GGA-PBEsol predicts that a 6-atom Ni cluster on bare TiN(111), ending in Ti (unreacted with the surface) (remark: the same calculation in r2SCAN+rVV10 missed its lab check; the slab's magnetism may be an artefact) has an energy of the heaped or upright form less the flat-lying form of 1.99 eV.
r2SCAN+rVV10 predicts that a supported W_6 cluster on a single layer of MoS<sub>2</sub> (non-reacted adsorption configuration) (remark: this method missed its lab check; rests on an intact structure that is metastable against reacting with the surface) has an energy of the heaped or upright form less the flat-lying form of -3.32 eV.